RuRh2Pd (P4/mmm), Co substituting for Ru, 1 in 8
functional: HSE06
spin polarisation near the Fermi level: -0.14 %
largest spin moment on one atom: 2.448 μB